DFT results

compound & space group & theory & E_form [eV per atom] \\
\hline
perovskite CdVO3 & Pnma & r2SCAN+U & -2.02 \\
HfFeH8 & I-4m2 & PBE & -0.08 \\
Co13Ge3 & Pm-3m & r²SCAN & 0.00 \\
BeZr6Cl12 & R-3 & r2SCAN+rVV10 & -1.96 \\